Calculated properties

Crystal	Space group	Theory	Result
rhombohedral BIN2Sr2	R-3m, #166	DFT-PBEsol	Voigt–Reuss–Hill shear modulus 16.22 GPa; modulus of elasticity (Hill average) 43.59 GPa; stiffness matrix element C11 80.49 GPa; stiffness matrix element C12 36.43 GPa; stiffness matrix element C13 28.20 GPa
tetragonal Sr2ScTaO6 (strontium scandium tantalum oxide)	P4/mmm, #123	DFT-PBEsol	crystal density 6.256 g/cm³; average nearest-neighbor distance ⟨dNN⟩ 2.128 Å; lattice parameter a 4.027 Å; cell length c 8.135 Å; average of the 6 shortest interatomic distances from the Ta site 1.991 Å
Heusler FeRu2Sn	-	DFT-PBEsol	lowest zone-center optical phonon frequency (negative if imaginary) 186.5 cm⁻¹
rhombohedral Nb-W compound NbW	R-3m, #166	DFT-PBEsol	calculated Eg 0.00 eV